PET-OMat-S (machine-learned potential) gives AlSiCN (space group P3m1, trigonal) a directionally averaged lattice thermal conductivity κL at 300 K of 246.3 W/mK, an in-plane (⊥ c) lattice thermal conductivity at 300 K of 267.7 W/mK, a lattice thermal conductivity κL along c at 300 K of 203.5 W/mK and an average κL at 300 K (isotopically pure) of 253.3 W/mK.

PET-OMat-S (machine-learned potential) predicts that Hf2TeSe (space group Pc) has an E_f of -0.82 eV atom⁻¹.